r2SCAN gives BaPt2Al3 (Cmcm) an unscreened free-carrier plasma energy ħω_p of 3.12 eV, a lowest bare plasma energy over all polarisations of 2.56 eV, a lowest-energy plasmon of 11.71 eV, a Q_LSP (−ε′/ε″) at 633 nm of 0.15, a solar absorptance at zero transmittance of 45 % and a visible light transmittance of a 10 nm film of 33 %.
r2SCAN gives Sr2Au2Zn (C2/m) an optical dielectric constant (real part, 633 nm) of -8.2 and an Im(ε) at 633 nm of 11.
r2SCAN + spin-orbit coupling gives Sc3GaS6 (Cmc21, no. 36) a valence-band spin splitting of 0.00 meV and a SOC-induced conduction-band spin splitting of 0.00 meV.
r2SCAN gives Ag2Cr3TaS8 (P1, no. 1) a number of 4d electrons per silver atom in filled states of 9.8, a centroid of the occupied Ag 4d PDOS (E_VBM = 0) of -3.42 eV, a number of 3d electrons per chromium atom in filled states of 4.7, a centroid of the occupied Cr 3d PDOS (E_VBM = 0) of -2.22 eV, a number of 5d electrons per tantalum atom in filled states of 3.5 and a number of 3p electrons per sulfur atom in filled states of 4.6.
r2SCAN+rVV10 gives SrMgTe2 (R-3m, no. 166) a ΔE_f of -1.48 eV atom⁻¹.
r2SCAN+rVV10 shifted to the HSE06 gap predicts that Sr2SnSe4 (Ama2, no. 40) has a n_∞ of 2.42, an electronic contribution to the dielectric constant of 5.86, a refractive index at a wavelength of 589 nm of 2.62, a birefringence Δn at long wavelengths of 0.082, a double refraction for 589 nm light of 0.100 and a V_d of 8.2.
r2SCAN predicts that Ca3Zn8Al3 (Immm) has a mean atoms-in-molecules (AIM) basin volume for Ca of 13.9 Å³, a mean atoms-in-molecules (AIM) basin volume for Zn of 20.7 Å³ and a mean atoms-in-molecules (AIM) basin volume for Al of 17.2 Å³.
r2SCAN + spin-orbit coupling predicts that C14H12F2N4S2 (P-1, no. 2) has a valence-band spin splitting of 0.00 meV, a coefficient α of the SOC-induced valence-band spin splitting of 0.00 eV Å, a SOC-induced conduction-band spin splitting of 0.00 meV and a conduction-band spin-splitting coefficient α of 0.00 eV Å.